Calculated properties

Crystal & Symmetry & Case & Theory & Result \\
\hline
Nb2W2S3Se5 & Pm & - & rSCAN & mean density of states in a window of roughly ±0.4 eV centred on EF 0.390 states/eV per atom \\
Y-Fe-Sn compound YFe4Sn6 & - & slab model of the (001) surface, thickness: approx. 9 Å, indexing: ordered cell, substitution: Pb for outermost Sn & GGA-PBEsol & average nearest-neighbor distance ⟨dNN⟩ 2.567 angstrom; height difference Δz between the highest and lowest atoms 9.553 angstrom; substituent–host nearest-neighbor distance in the film 2.828 angstrom \\